Calculated properties

Calculations on EuGa (C2/m) with HSE yield a density of states within about 0.2 eV of the Fermi level of 0.492 states/eV per atom, a spin polarisation near the Fermi level of 11.52 % and a largest spin moment on one atom of 6.967 μB. Calculations on the V$_{\mathrm{N}}^{0}$ defect in Ca$_{3}$N (P6$_{3}$/mcm) (calculated in a cell of 24 atoms) with HSEsol yield a density of states within about 0.4 eV of the Fermi level of 0.482 states/eV per atom. Calculations on TaPd$_{6}$Zn (P4/mmm) with OFR2 yield a density of states within about 0.4 eV of the Fermi level of 0.499 states/eV per atom. With r²SCAN+rVV10, we obtain for ZrNb$_{2}$Mo$_{2}$ (Cmcm) a volume of 17.6 Å³/atom. With r²SCAN+D4, we obtain for Bi$_{3}$Te$_{2}$Se$_{2}$ (C2/m) (remark: doubtful: it includes the strain energy of another functional's geometry) an energy of formation of -0.28 eV/atom. Calculations on the Li$_{\mathrm{Al}}$ defect (next to 6 Al and 8 Ru) in Ru$_{2}$Al$_{3}$ (I4/mmm) (1/15 substitution) with HSE yield a substitution energy of 2.59 eV. With HSE, we obtain for a (10$\bar{1}$0) slab of Sc$_{4}$RhPd$_{2}$Ga (R$\bar{3}$m) (6.7 Å slab) a density of states within about 0.2 eV of the Fermi level of 0.566 states/eV per atom. With LDA, we obtain for the (001) surface of CaCuBi (P4/nmm) (13.8 Å film) (remark: doubtful) a density of states within about 0.2 eV of the Fermi level of 0.121 states/eV per atom. With r²SCAN, we obtain for K$_{2}$Pd$_{3}$Te$_{4}$ (Fmmm) a hole mass (harmonic mean over directions) of 0.624 m_e. Experiment gives SrTiO3 (Pm-3m) an electron affinity of 3.9 eV. With GGA-PBEsol, we obtain for a (10$\bar{1}$1) slab of SrTiO$_{3}$ (R$\bar{3}$) (17.8 Å slab) an electron affinity of 1.05 eV. Calculations on Mg3TiRh4 (P4/mmm) with GGA-PBEsol yield a density of states within about 0.4 eV of the Fermi level of 0.416 states/eV per atom. With GW (G0W0 from PBEsol), we obtain for the Cl$_{\mathrm{I}}$ defect in CsCaI$_{3}$ (R$\bar{3}$c) (1/18 substitution) (remark: doubtful: the cells may differ in a second way, such as a distortion that only some of them made, so their differences needn't come from the stated change) a theoretical widest gap near the Fermi level of 5.829 eV and a theoretical gap between filled and empty levels of 5.829 eV.